Simulation summary

Crystal	Space group	System	lab value	Functional	Result
Hf4SnS7Se3	P3m1	+0.8% uniaxial strain along [11-20]	-	PET-OMat-S+D3(BJ) (machine-learned potential)	volume 23 Å³/atom
YS₂	No. 14	-	-	DFT (r2SCAN)	hole mass (harmonic mean over directions) 0.348 m_e; shear modulus (Hill average) 47.66 GPa; Young's modulus (Hill average) 120.4 GPa; Poisson's ratio (Hill average) 0.263; longitudinal speed of sound in a polycrystal 5.950 km/s
Fe₂WCSn	No. 123	in the unit cell of Fe₂CrCSn	-	hybrid DFT (HSE06)	transverse speed of sound in a polycrystal 2.970 km/s; elastic Debye temperature 404.7 K
ordered Na₀.₅Li₀.₅In₀.₅Ga₀.₅S₂	No. 1	-	-	DFT-PBEsol	energy of formation -0.9 eV/atom
Ti₃NbRu₃Co	No. 99	-	-	hybrid DFT (HSE06)	density of states within about 0.2 eV of the Fermi level 0.231 states/eV per atom; spin polarisation near the Fermi level 13.30 %; largest spin moment on one atom 1.880 μB
Cs₂RuCl₅Br	No. 107	uniaxial strain ε = +1.5% along [100]	-	PET-OMat-S (machine-learned potential)	volume 33 Å³/atom
Mg₂CuGaSe₄	No. 39	-	-	AK13	mean electron mass 0.39 m_e
Cu₂SnTe₃	No. 8	Cm site ordering	Cu2SnTe3 (phase not stated): formation enthalpy -0.205 eV/atom (298 K, EMF)	DFT-PBEsol	energy of formation -0.1 eV/atom
FeCuGa₂	No. 123	-	-	BEEF-vdW	net moment 0.4 μB/atom
SrAg₂CuF₈	No. 82	-	-	DFT-PBEsol	energy of formation -1.8 eV/atom
V₂CoMg	No. 216	-	-	BEEF-vdW	volume 14 Å³/atom
YbPd₂Pt	No. 123	-	-	SevenNet-0 (machine-learned potential)	shear modulus (Hill average) 35.02 GPa; Young's modulus (Hill average) 96.28 GPa; elastic constant C11 154.1 GPa; elastic constant C12 112.1 GPa; elastic constant C13 113.1 GPa; elastic constant C33 167.9 GPa